## Si2ON2 [Cmc21], Zn on Si's site, with the pure elements as reservoirs
hybrid DFT (HSE06) results
remark: not checked against measurements
formation energy with Fermi level in mid gap: 4.47 eV
most stable charge with Fermi level in mid gap: -2 e
formation energy with Fermi level at valence band top (charge +2): 7.19 eV
formation energy with Fermi level at valence band top (charge +1): 7.46 eV
formation energy with Fermi level at valence band top (charge 0): 7.91 eV
formation energy with Fermi level at valence band top (charge -1): 9.18 eV

## Ga1 In1 O4 Zn1 [R3m], Zn-site Sb (SbZn), μi = μi(pure element) for every species
hybrid DFT (HSE06) results
remark: not checked against measurements
formation energy with Fermi level in mid gap: -0.11 eV
most stable charge with Fermi level in mid gap: 3 e
formation energy with Fermi level at valence band top (charge +3): -4.66 eV
formation energy with Fermi level at valence band top (charge +1): 0.02 eV

## monoclinic As₂Se₃ [P2₁/c], Se-site H (HSe), Wyckoff site 4e with 2 As neighbors at an average distance of 2.41 Å, chemical potentials set to those of the pure elements
rev-vdW-DF2 with HSE06 band edges results
remark: not checked against measurements
formation energy with Fermi level in mid gap: 1.21 eV
most stable charge with Fermi level in mid gap: 1 e

## α-Al2O3 [R-3c], La on Al's site, with the pure elements as reservoirs
rev-vdW-DF2 with HSE06 band edges results
remark: not converged with the cell's size; not checked against measurements
formation energy with Fermi level in mid gap: 3.55 eV
most stable charge with Fermi level in mid gap: 0.00 e

## ceria (CeO2) [Fm-3m], interstitial As, with the pure elements as reservoirs
rev-vdW-DF2 with HSE06 band edges results
remark: a lower state may be missing; not checked against measurements
formation energy with Fermi level in mid gap: 2.57 eV
most stable charge with Fermi level in mid gap: 3 e

## hexagonal CdS, Cd-site C (CCd), μi = μi(pure element) for every species
r2SCAN+rVV10 with HSE06 band edges results
remark: not checked against measurements
formation energy with Fermi level in mid gap: 5.59 eV
most stable charge with Fermi level in mid gap: 1 e

## orthorhombic GeSe, H at an interstitial site (Hᵢ), μi = μi(pure element) for every species
hybrid DFT (HSE06) results
remark: not checked against measurements
formation energy with Fermi level in mid gap: 0.64 eV
most stable charge with Fermi level in mid gap: 1 e
formation energy with Fermi level at valence band top (charge +1): -0.04 eV
formation energy with Fermi level at valence band top (charge -1): 1.80 eV

## zinc-blende Ge₀.₅Si₀.₅, Ge-site N (NGe), μi = μi(pure element) for every species
r2SCAN with HSE06 band edges results
remark: not checked against measurements
formation energy with Fermi level in mid gap: 1.69 eV
most stable charge with Fermi level in mid gap: 0.00 e

## quartz-type GeO₂, As at an interstitial site (Asᵢ), μi = μi(pure element) for every species
rev-vdW-DF2 with HSE06 band edges results
remark: a lower state may be missing; not checked against measurements
formation energy with Fermi level in mid gap: 1.21 eV
most stable charge with Fermi level in mid gap: 1 e

## O3 W1 [P2₁/c], O-site F (FO), Wyckoff site 4e with 2 W neighbors at an average distance of 1.91 Å, chemical potentials set to those of the pure elements
r2SCAN with HSE06 band edges results
remark: not checked against measurements
formation energy with Fermi level in mid gap: -2.25 eV
most stable charge with Fermi level in mid gap: 1 e

## GaAl7N8 [Cm], In on Al's site, an ordered alloy, on the 2a site with 4 N neighbours at a mean 1.90 Å, with the pure elements as reservoirs
r2SCAN with HSE06 band edges results
remark: not checked against measurements
formation energy with Fermi level in mid gap: 3.64 eV
most stable charge with Fermi level in mid gap: 0.00 e

## 1T-HfS2 [P-3m1], Cl on S's site, with the pure elements as reservoirs
hybrid DFT (HSE06) results
remark: not checked against measurements
formation energy with Fermi level in mid gap: -0.69 eV
most stable charge with Fermi level in mid gap: 1 e
formation energy with Fermi level at valence band top (charge +1): -1.61 eV
formation energy with Fermi level at valence band top (charge 0): 0.10 eV

## tungstenite (WS₂) [P6₃/mmc], W-site Ge (GeW), μi = μi(pure element) for every species
hybrid DFT (HSE06) results
remark: a hybrid suits this metal reservoir poorly; not checked against measurements
formation energy with Fermi level in mid gap: 5.07 eV
most stable charge with Fermi level in mid gap: -1 e
formation energy with Fermi level at valence band top (charge 0): 5.60 eV
formation energy with Fermi level at valence band top (charge -1): 5.87 eV
formation energy with Fermi level at valence band top (charge -2): 6.78 eV

## α-GeTe, As at an interstitial site (Asᵢ), μi = μi(pure element) for every species
hybrid DFT (HSE06) results
remark: a lower state may be missing; not checked against measurements
formation energy with Fermi level in mid gap: 2.10 eV
most stable charge with Fermi level in mid gap: -1 e
formation energy with Fermi level at valence band top (charge +1): 2.19 eV
formation energy with Fermi level at valence band top (charge 0): 2.20 eV
formation energy with Fermi level at valence band top (charge -1): 2.46 eV

## 4H-CSi [P63mc], Er substituting for C, 2a site, 4-fold coordinated by Si, average neighbour distance 1.89 Å, with elemental reservoirs
hybrid DFT (HSE06) results
remark: the guest's 4f shell is frozen; not checked against measurements
formation energy with Fermi level in mid gap: 9.31 eV
most stable charge with Fermi level in mid gap: 2 e
formation energy with Fermi level at valence band top (charge +4): 4.48 eV
formation energy with Fermi level at valence band top (charge +3): 4.98 eV
formation energy with Fermi level at valence band top (charge +2): 6.17 eV
formation energy with Fermi level at valence band top (charge +1): 8.10 eV

## Si-I, Pt at an interstitial site (Ptᵢ), μi = μi(pure element) for every species
rev-vdW-DF2 with HSE06 band edges results
remark: a lower state may be missing; not checked against measurements
formation energy with Fermi level in mid gap: 1.28 eV
most stable charge with Fermi level in mid gap: 0.00 e

## zinc-blende InP [F-43m], Bi on In's site, with the pure elements as reservoirs
rev-vdW-DF2 with HSE06 band edges results
remark: not checked against measurements
formation energy with Fermi level in mid gap: 1.81 eV
most stable charge with Fermi level in mid gap: 0.00 e

## 2H-WSe₂, W-site Zr (ZrW), μi = μi(pure element) for every species
r2SCAN+rVV10 with HSE06 band edges results
remark: not checked against measurements
formation energy with Fermi level in mid gap: -1.75 eV
most stable charge with Fermi level in mid gap: -1 e

## tetragonal PbTiO₃, O-site As (AsO), Wyckoff site 1b, CN = 1 (Ti), d_avg = 1.76 Å, elemental reservoirs
r2SCAN with HSE06 band edges results
remark: not checked against measurements
formation energy with Fermi level in mid gap: 6.41 eV
most stable charge with Fermi level in mid gap: -1 e

## h-BN [P63/mmc], Pd on B's site, with the pure elements as reservoirs
hybrid DFT (HSE06) results
remark: a hybrid suits this metal reservoir poorly; not checked against measurements
formation energy with Fermi level in mid gap: 8.76 eV
most stable charge with Fermi level in mid gap: 0.00 e
formation energy with Fermi level at valence band top (charge +1): 7.39 eV
formation energy with Fermi level at valence band top (charge 0): 8.76 eV
formation energy with Fermi level at valence band top (charge -1): 11.66 eV
formation energy with Fermi level at valence band top (charge -2): 15.92 eV

## FeSi-type RuSi [P213], interstitial As, with the pure elements as reservoirs
hybrid DFT (HSE06) results
remark: an unsure finite-size correction; not converged with the cell's size; a lower state may be missing; the guest may have taken a host atom's site; not checked against measurements
formation energy with Fermi level in mid gap: 7.02 eV
most stable charge with Fermi level in mid gap: 1 e
formation energy with Fermi level at valence band top (charge +1): 6.64 eV

## β-Ga2O3 [C2/m], P on Ga's site, on the 4i site with 4 O neighbours at a mean 1.85 Å, with the pure elements as reservoirs
hybrid DFT (HSE06) results
remark: not checked against measurements
formation energy with Fermi level in mid gap: -2.03 eV
most stable charge with Fermi level in mid gap: 2 e
formation energy with Fermi level at valence band top (charge +2): -6.25 eV

## Al7 B1 N8 [Cm], Al-site In (InAl), ordered alloy, 4b site with 4 N nearest neighbors at an average distance of 1.90 Å, chemical potentials set to those of the pure elements
rev-vdW-DF2 with HSE06 band edges results
remark: not checked against measurements
formation energy with Fermi level in mid gap: 3.74 eV
most stable charge with Fermi level in mid gap: 0.00 e

## ordered Hf₀.₅Zr₀.₅O₂ [P1̄], O-site Si (SiO), ordered alloy, host site 2i (neighbors: 1 × Hf, 2 × Zr, 1 × O, ⟨d⟩ = 2.20 Å), μi = μi(pure element)
r2SCAN with HSE06 band edges results
remark: an unsure finite-size correction; not checked against measurements
formation energy with Fermi level in mid gap: 5.78 eV
most stable charge with Fermi level in mid gap: 4 e